1. Fe4 Pd1 Pt3 (P4/mmm), neutral Fe vacancy, relative to the pure elements, supercell of 32 atoms: MACE-MPA-0 (machine-learned potential) energy of formation 1.31 eV
2. Sc6OsTe2 (P-62m), I substituting for Te, 1 in 6: DFT-r2SCAN length of lattice vector a 7.734 angstrom, unit-cell parameter c 3.874 angstrom, average bond length at the dopant site (9 nearest neighbors) 3.094 angstrom, change in average atomic volume 0.333 %